Computed values

Compound, Case, Method, CN_eff(Al), Mean bond length at Al sites [Å], CN_eff(Si), Mean bond length at Si sites [Å], CN_eff(Zn), Mean bond length at Zn sites [Å]
AlN in the NaCl (B1) structure containing 12.5% zinc and 12.5% silicon on the metal sites, "relaxed lattice parameters and positions (zero stress), one Al36Zn6Si6N48 SQS, no configurational averaging", r²SCAN+rVV10, 5.9, 2.020, 5.9, 1.935, 5.9, 2.112